Within r2SCAN+rVV10, monoclinic Ba-Pt-Au-Bi compound BaPtAuBi2 [P21/m] is found to have a reflectance at 450 nm of 47 %, a reflectance at 550 nm of 47 %, a reflectance at 633 nm of 49 % and a reflectance at 650 nm of 50 %.
Within r2SCAN+rVV10 shifted to the HSE06 gap, monoclinic rubidium calcium cadmium sulfide Rb2CaCd2S4 [C2/m] is found to have a n∞ of 2.09, an ε_inf of 4.38, a refractive index at 589 nm of 2.19, a birefringence in the long-wavelength limit of 0.063, an optical birefringence at 589 nm of 0.073 and a νd of 15.
tetragonal strontium copper gold arsenide Sr2CuAu3As4 [P-4m2] was studied in r2SCAN, where its Drude plasma energy ħΩ_p equals 4.03 eV, its rms band velocity at the Fermi level equals 6.28 ×10⁵ m/s, its ρ·λ equals 20.8 ×10⁻¹⁶ Ω m², its lowest plasma frequency ωp equals 2.51 eV, its ħω_p (max) equals 4.60 eV and its product of resistivity and electron mean free path along the most favourable axis equals 16.4 ×10⁻¹⁶ Ω m².
Within r2SCAN, orthorhombic Ba-Ca-Sn compound BaCaSn3 [Cmcm] is found to have a mean Bader effective charge QB of Ba of 1.27 e, a mean Bader effective charge QB of Ca of 1.38 e and a mean Bader effective charge QB of Sn of -0.88 e.
Within r2SCAN+U, triclinic Mg3Cr4(PO4)6 [P-1] is found to have an electron effective mass of 5.90 mₑ.
Within HSE06, Sr3Mn2VO9 [P2/c] is found to have a size of the largest magnetic moment inside any manganese atomic sphere of 3.00 μB.
Within r2SCAN shifted to the HSE06 gap, orthorhombic InSbO4 [Cmmm] is found to have a theoretical excess of the optical onset over the energy gap of 0.77 eV, an E_onset (direct absorption, α = 10/μm) of 4.31 eV, an absorption coefficient at 589 nm from direct transitions of 0.00 per μm and an ideal solar cell efficiency for a 0.5 μm thick absorber with direct absorption only of 2.1 %.
Within r2SCAN, Hf2ZrPd9 [P4/mmm] is found to have an interband imaginary permittivity ε″ at 3 eV of 24 and an interband imaginary permittivity ε″ at 5 eV of 8.6.
tetragonal V-Mo-Ru compound V3MoRu2 [P4/mmm] was studied in r2SCAN, where its mean Bader atomic volume of vanadium equals 9.7 Å3, its mean Bader atomic volume of molybdenum equals 16.8 Å3 and its mean Bader atomic volume of ruthenium equals 18.1 Å3.
orthorhombic Ba-Pd-Al compound Ba2Pd4Al3 [Cmce] was studied in r2SCAN, where its real part of the relative permittivity at 633 nm equals -3.3 and its imaginary dielectric function ε2(633 nm) equals 12.
Within r2SCAN+U, monoclinic FeOF [P21/c] is found to have a mean Bader effective charge QB of Fe of 1.98 e, a mean Bader effective charge QB of O of -1.19 e and a mean Bader effective charge QB of F of -0.79 e.
Within r2SCAN+U shifted to the HSE06 gap, orthorhombic VP3O9 [P212121] is found to have a n∞ of 1.66, an ε_inf of 2.75, a refractive index at 589 nm of 1.68, a birefringence in the long-wavelength limit of 0.027, an optical birefringence at 589 nm of 0.031 and a νd of 53.
Sr3FeNb2O9 [P-1] was studied in r2SCAN+U, where its mh* along [101] equals 2.3 mₑ.
Ba2ZrO4 [Pbam] was studied in r2SCAN, where its effective hole mass parallel to a equals 2.0 mₑ, its hole mass along the b-axis equals 2.2 mₑ and its hole effective mass along c equals 2.5 mₑ.
Within r2SCAN+rVV10, rhombohedral rubidium protactinium neptunium sulfide Rb3PaNp3S8 [R-3m] is found to have a cell volume per atom of 30.3 Å³/atom.
CaBiBS4 [C2/m] was studied in r2SCAN+rVV10, where its hole density-of-states effective mass equals 1.7 mₑ, its NV (300 K) equals 5.6e+19 cm^-3 and its VB1–VB2 splitting equals 0.23 eV.